We ran r2SCAN+rVV10 on a slab model of the antipolar orthorhombic Pbca HfO<sub>2</sub> (100) surface (free-standing, 6 cation layers) (+1.5% biaxially strained bare slab, indexed to a 10.0 × 5.2 × 5.0 Å cell) (remark: not checked against measurements; it may have no barrier to the lower form; only metastable) and found that its diagonal component of the surface stress tensor along the 5.12 Å cell edge (tension positive) is -2.77 N/m, its diagonal component of the surface stress tensor perpendicular to the 5.12 Å lattice vector (tension taken as positive) is 0.04 N/m and its magnitude of the surface stress f<sub>xy</sub> (x along the 5.12 Å cell edge) is 0.00 N/m.
When an isolated slab of 6 cation layers cleaved from bulk α-Al<sub>2</sub>O<sub>3</sub> (corundum, R-3c) along the (11-20) plane (indexed with a = 4.8 Å, b = 4.8 Å, c = 13.0 Å, 1 × (O → 2 F) per 36 Å² surface cell on each side) is calculated with r2SCAN+rVV10 (remark: not checked against measurements), the diagonal component of the surface stress tensor along the 5.12 Å cell edge (tension positive) is -0.57 N/m, the diagonal component of the surface stress tensor perpendicular to the 5.12 Å lattice vector (tension taken as positive) is 2.41 N/m and the magnitude of the surface stress f<sub>xy</sub> (x along the 5.12 Å cell edge) is 0.84 N/m.